| crystal | symmetry | functional | largest lasting moment of a d shell in the paramagnet [μB] | largest instantaneous moment of a d shell [μB] |
|---|---|---|---|---|
| FeNiHf2O6 | R3 | PBEsol+DMFT | 3.848 | 3.869 |